Calculated properties

| Compound | Space group | System | Method | Electronic density of states near the Fermi level (within about 0.2 eV) [states/eV per atom] |
|---|---|---|---|---|
| Si₃C₂ | Cm | biaxial ε∥ = -0.8%, (001) plane | LDA | 0.143 |